With DFT (r2SCAN), we obtain for IrAgGa₄ in Cmmm an electrons per atom (filled shells, Ga 4p) of 2.1 and a band centre from the Fermi level (filled shells, Ga 4p) of -3.89 eV. Calculations on CaHfO₃ in Imma with DFT (r2SCAN) yield an electrons per atom (filled shells, Hf 5d) of 1.8, a band centre from the valence band top (filled shells, Hf 5d) of -2.86 eV, an electrons per atom (filled shells, O 2p) of 5.1 and a band centre from the valence band top (filled shells, O 2p) of -1.78 eV.